Simulation summary

Crystal; Symmetry; System; Method; Remark; Result
Ti2Ta2C3; C2/m; -; r2SCAN+SOC; -; mean density of states in a window of roughly ±0.2 eV centred on EF 0.298 states/eV per atom
Nb₃WMo₈; #71; (001) surface, 14.2 Å slab; DFT (PBEsol); -; mean density of states in a window of roughly ±0.2 eV centred on EF 0.757 states/eV per atom
LaYAuZn; #99; (110) surface, 5.1 Å slab; SCAN+rVV10; doubtful; mean density of states in a window of roughly ±0.2 eV centred on EF 0.978 states/eV per atom
Ga2AlN2As; Imm2; (100) surface, 5.1 Å film; hybrid DFT (HSE06); -; mean density of states in a window of roughly ±0.2 eV centred on EF 0.073 states/eV per atom
Zr₅MoRh₄; #123; (110) surface, 7.0 Å slab; vdW-DF2; -; mean density of states in a window of roughly ±0.2 eV centred on EF 0.910 states/eV per atom
TiPt4; Imma; -; vdW-DF-cx; -; mean density of states in a window of roughly ±0.2 eV centred on EF 0.669 states/eV per atom
CuTeSe; P213; (110) surface, 8.9 Å film; HSEsol; -; mean density of states in a window of roughly ±0.2 eV centred on EF 0.370 states/eV per atom
Ce₂Ru₂Al; -; (010)-oriented slab, approximately 10 Å thick; HSE12s; -; mean density of states in a window of roughly ±0.2 eV centred on EF 0.844 states/eV per atom
Ti₄C₂PSe; #187; -; DFT (r2SCAN); -; mean density of states in a window of roughly ±0.2 eV centred on EF 0.395 states/eV per atom
SrAg₂Al₂; #129; (110) surface, 6.6 Å slab; DFT (PBEsol); doubtful; mean density of states in a window of roughly ±0.2 eV centred on EF 0.570 states/eV per atom
Ba₄Au₃; #166; (101̄1) surface, 9.4 Å slab; r2SCAN+rVV10; -; mean density of states in a window of roughly ±0.2 eV centred on EF 0.933 states/eV per atom
Pd2SnSe3; P-3m1; (0001) surface, 5.0 Å film; DFT (PBEsol); -; mean density of states in a window of roughly ±0.2 eV centred on EF 0.637 states/eV per atom
Mg₃AuAg₂; #123; (101) surface, 9.3 Å slab; DFT (r2SCAN); -; mean density of states in a window of roughly ±0.2 eV centred on EF 0.345 states/eV per atom
Co₂Pd₃; #166; -; DFT (PBEsol); -; "mean density of states in a window of roughly ±0.2 eV centred on EF 1.172 states/eV per atom; spin polarisation in the vicinity of the Fermi level -42.52 %; Hill shear modulus 84.08 GPa; Hill Young's modulus EH 222.9 GPa; single-crystal elastic constant C11 357.0 GPa; single-crystal elastic constant C12 150.8 GPa"
Co₂PtAl₃; -; (110)-oriented slab, ca. 8 Å thick, in the ordered crystal's own setting, outermost Al sites occupied by Ru; hybrid DFT (HSE06); -; "mean density of states in a window of roughly ±0.2 eV centred on EF 0.331 states/eV per atom; spin polarisation in the vicinity of the Fermi level -5.25 %; highest spin moment of any atom 2.008 Bohr magnetons"
La4GaSb; C2/c; (100) surface, 12.3 Å film; hybrid DFT (HSE06); -; mean density of states in a window of roughly ±0.2 eV centred on EF 0.870 states/eV per atom